isolated neutral Be–Lu atom pair, most stable electronic state found, E = 0 for the dissociated atoms by scalar-relativistic ωB97M-V (remark: not checked against measurements) -> interatomic potential at 0.15 Å 8513.2 eV, interatomic potential at 0.2 Å 4703.3 eV, interatomic potential at 0.25 Å 2842.7 eV, interatomic potential at 0.3 Å 1845.9 eV, interatomic potential at 0.35 Å 1256.3 eV, interatomic potential at 0.4 Å 878.5 eV
H-terminated Si(100)-(2×1), one H per dimer atom, etch step (*Si)Si(OH)3 + H2O(g) → *SiH + Si(OH)4(g) (H2O breaking the last Si-Si back bond; once the site has reacted with 2 H2O), surface unit cell of 1.18 nm² by r²SCAN+rVV10 (remark: not checked against measurements) -> adsorption energy of the reactant in the initial state, negative when bound -0.47 eV, net reaction energy including product desorption, relative to the separated reactants -1.10 eV, energy of the adsorbed products relative to the separated reactants, before desorption -1.49 eV, energy change on desorption of the gaseous product 0.39 eV
acac adsorbed on Co/Si-terminated CoSi(100) precovered with 15.4 Si per nm², 1.56 nm² cell, acac: acetylacetonate by RPBE//rev-vdW-DF2 (remark: the same calculation in rev-vdW-DF2 missed its lab check on clean surfaces; the surface itself rearranges; an adsorbed state may be short-lived; the layer is metastable; the clean surface's cell may differ in width) -> shift in adsorption energy vs. the clean surface (positive if weaker) -0.03 eV
the aqueous cleavage of the Si-C bond of Si(OH)F2-CH3 (a cluster model of a low-k organosilicate) by acid hydrolysis with H3O⁺, 3 further explicit waters, etchant at 1 mol/L, associative path by ωB97M-V/SMD//B3LYP-D4 (remark: this method missed its lab check; probably too high, as the hydronium must stay beside the bond) -> electronic energy ΔE of the prereaction complex referenced to the free reactants -28.4 kJ/mol, electronic energy ΔE of transition state 1 (hydrogen transfer and Si–O bond formation) referenced to the free reactants 6.3 kJ/mol, electronic energy of INT (adduct) relative to infinitely separated reactants 3.5 kJ/mol, E_elec of transition state TS2 (Si–C cleavage with 3-fold H transfer) relative to the sum of the isolated reactant energies 138.6 kJ/mol, ΔE_el(separated reactants → product complex) -94.2 kJ/mol